I$_{6}$In$_{2}$KSm [R3]
functional: r2SCAN+rVV10
electron density-of-states effective mass: 4.6 m0
effective density of states in the conduction band at room temperature: 2.4e+20 cm⁻³
gap to the next-higher conduction band: 0.00 eV
effective hole mass: 1.1 m0
effective hole mass for density of states calculations: 1.0 m0
VB effective density of states at room temperature: 2.6e+19 cm⁻³

C$_{10}$H$_{6}$BrN$_{3}$S [P$\bar{1}$]
functional: r2SCAN+rVV10
first-neighbor distance r(C–H): 1.08 Å
distance between nearest nitrogen atoms: 1.29 Å
distance between nearest carbon atoms: 1.36 Å
first-neighbor distance r(C–N): 1.37 Å
first-neighbor distance r(C–S): 1.72 Å
first-neighbor distance r(C–Br): 1.87 Å